Cu/Cu via interface, fcc (111) on both sides, with 12 Si atoms/nm² at the interface, listed from the bottom up, close-packed rows parallel, the two leads twinned by PBEsol (remark: the same calculation in r2SCAN missed its lab check; an idealized interface; the parted faces rebuild; a lower structure may exist) → work of separation (at the weakest cut) 2.53 J/m²
Σ37 (610)[001] symmetric tilt grain boundary in diamond-cubic Si by PBEsol (remark: not checked against measurements) → work of separation 2.30 J/m²
Nb (bcc) Sigma 11 CSL grain boundary (symmetric tilt, plane (113), rotation axis [1-10]) by r2SCAN (remark: not checked against measurements) → work of separation 3.99 J/m²
Σ21 (4-21)[11-2] symmetric tilt grain boundary in CsCl-type NiAl by RPBE (remark: not checked against measurements; the cut leaves faces that lie above the crystal's plain ones) → work of separation 2.88 J/m²
Σ31 (651)[-111] symmetric tilt grain boundary in fcc Ir by RPBE (remark: not checked against measurements) → work of separation 3.65 J/m²
body-centred cubic Mo(110) / B / body-centred cubic Mo(110) stack with B at 3.6 × 10¹⁴ cm⁻², from bottom to top, no twist between close-packed directions by RPBE (remark: the same calculation in r2SCAN missed its lab check; an idealized interface) → work of separation (at the weakest cut) 4.83 J/m²
Σ37 (743)[-111] symmetric tilt grain boundary in fcc Al by r2SCAN (remark: not checked against measurements) → work of separation 1.55 J/m²
Σ13 (431)[-111] symmetric tilt grain boundary in diamond-cubic Ge by r2SCAN (remark: not checked against measurements) → work of separation 1.83 J/m²
body-centred cubic W(110) / B / body-centred cubic W(110) stack with B at 12.3 × 10¹⁴ cm⁻², from bottom to top, no twist between close-packed directions by RPBE (remark: the same calculation in r2SCAN missed its lab check; an idealized interface; the parted faces rebuild) → work of separation (at the weakest cut) 4.85 J/m²
[1-10] symmetric tilt grain boundary with (1 1 10) boundary plane in C11b WSi2 by PBEsol (remark: not checked against measurements) → work of separation 3.48 J/m²
[11-2] symmetric tilt boundary Σ83 (735) in face-centred cubic rhodium by RPBE (remark: not checked against measurements) → work of separation 3.00 J/m²
Σ7 (321)[-111] symmetric tilt grain boundary in bcc Ta by r2SCAN (remark: not checked against measurements) → work of separation 4.46 J/m²
Σ3 (111)[1-10] symmetric tilt grain boundary in rock-salt MgO by PBEsol (remark: not checked against measurements) → work of separation 4.09 J/m²
the (30-31)[1-210] symmetric tilt grain boundary in hcp Os by RPBE (remark: not checked against measurements) → work of separation 4.72 J/m²
hcp Ru(0001)/7 N atoms per nm²/hcp Ru(0001) junction, from bottom to top, no twist between close-packed directions by r2SCAN (remark: this method missed its lab check; an idealized interface) → work of separation (at the weakest cut) 3.14 J/m²
(321) twin boundary in θ-CuAl2 by RPBE (remark: not checked against measurements) → work of separation 1.79 J/m²
[010] symmetric tilt grain boundary with (102) boundary plane in C11b MoSi2 by PBEsol (remark: not checked against measurements; a lower structure may exist) → work of separation 3.05 J/m²
(311) twin boundary in rutile TiO2 by HSE06 (remark: not checked against measurements; may depend on the cell's size; the cut leaves faces that lie above the crystal's plain ones) → work of separation 1.53 J/m²
CsCl-type RuAl(110)/7.9 S atoms per nm²/CsCl-type RuAl(110) junction, from bottom to top, no twist between close-packed directions by RPBE (remark: the same calculation in r2SCAN missed its lab check; an idealized interface; the parted faces rebuild) → work of separation (at the weakest cut) 1.19 J/m²
the Mo-terminated A15 Mo3Al(001) / 8.2 F atoms per nm² / AlMo2-terminated A15 Mo3Al(001) junction, listed from the bottom up, close-packed rows parallel by RPBE (remark: the same calculation in r2SCAN missed its lab check; an idealized interface; a lower structure may exist) → work of separation (at the weakest cut) 1.49 J/m²
Σ7 (321)[-111] symmetric tilt grain boundary in fcc Au by r2SCAN (remark: not checked against measurements) → work of separation 1.75 J/m²
Σ3 [1-10] asymmetric tilt grain boundary with (441)/(225) boundary planes in fcc Ag by RPBE (remark: not checked against measurements) → work of separation 1.14 J/m²
the (111)[1-10] symmetric tilt grain boundary in β-Sn by r2SCAN (remark: not checked against measurements; r2SCAN puts another bulk phase lower) → work of separation 0.74 J/m²